First-principles data

[r2SCAN] BaGaInPd in R3m, no. 160: dNN(Pd–Ga) = 2.61 Å, dNN(Pd–In) = 2.82 Å, dNN(Ba–Ga) = 3.51 Å